Computed values

compound	symmetry	case	functional	IP [eV]
Ga2SeS	Pm	sheet, 1 layer	r2SCAN+rVV10	6.2
Ca6S5	C2/m	(010) surface, 11.9 Å film	r²SCAN	3.2
CaSn2Te3	#164	(10-10)-oriented surface, 11.6 Å slab	r²SCAN	4.9
CsAcS2	R3m	(11-20) surface, 4.4 Å film	r²SCAN	4.6